Crystal, Space group, System, Functional, Result
Li2CaAu3, P63/mmc, (10-12) surface, DFT-r2SCAN, surface energy 0.77 J/m2
ordered Ga0.25Al0.75Sb, P-43m, -, DFT-HSE06, calculated least direct gap 1.33 eV; calculated band gap with spin-orbit coupling 0.87 eV